compound, space group, system, theory, remark, result, expt.
SnPt2S2Te3Se, -, "two-dimensional crystal, uniaxial ε = -2.4% along the shortest lattice translation", PBEsol, doubtful, electron affinity (EA) 4.21 eV, -
CdZnSnGeO6, "R3, No. 146", "+5.4% shear, axes [0001] and [1-100]", PBEsol, -, mean distance to the closest neighbouring atom 1.969 Å; d_min(O–first shell) 1.910 Å; longest O–neighbour distance in the first coordination sphere 2.419 Å, -
PbSnI4, "R-3m, No. 166", -, rev-vdW-DF2, -, bulk elastic modulus 14 GPa, -
Fe3Co2Mn, "P-3m1, No. 164", under biaxial strain of +1% in the (10-10) plane, MEAM (force field), -, strain-induced change in total energy 2.252 meV per atom; average of the two in-plane principal stresses (tension taken as positive) 3.039 GPa, -
willemite-II silicon nitride, -, uniaxial [111] strain of +1.2%, PBE, doubtful, harmonic average of the effective mass of holes over crystal directions 1.332 m₀, -
cubic BTO, -, -, PBE, -, min. optical phonon freq. at Γ (imag. as negative) -236.1 1/cm, -
2H-ScCuO2, P63/mmc, +1.6% biaxial strain in the (0001) plane, rigid-ion Morse (force field), -, strain-induced change in total energy 5.266 meV per atom; average of the two in-plane principal stresses (tension taken as positive) 4.020 GPa, -
Cd5S2Se2Te, "I-4m2, No. 119", under biaxial strain of +1.5% in the (100) plane, LDA, -, mean atomic volume 27.5 Å³/atom, -
PdP2, C2/c, -, r²SCAN, -, "crystal density 5.538 g/cc; mean distance to the closest neighbouring atom 2.254 Å; lattice parameter a 6.891 Å; b 5.859 Å; unit-cell edge length c 5.880 Å; ∠(a, c) of the conventional cell 121.7 °", "density = 5.631 g/cm³ (NiP2 type, calculated from the unit cell)"
zinc-blende tin carbide, "F-43m, No. 216", -, GW (G₀W₀@PBE), -, computed minimum direct energy gap 1.280 eV, -
rock-salt lutetium monosulfide, -, under biaxial strain of -3% in the (110) plane, PBE+D3(BJ), "doubtful: the k-mesh, or the interpolation on it, may be too coarse", N(E) within ~0.2 eV of EF 0.372 states/eV per atom; Fermi-surface average of vF 9.850 10⁵ m/s, -
trigonal tellurium, -, uniaxial [11-20] strain of -1.5%, MACE-MPA-0+D3(BJ) (machine-learned potential), doubtful: it relaxed to a cell whose proportions differ from the given one's by over 8%, min. optical phonon freq. at Γ (imag. as negative) 68.32 1/cm, -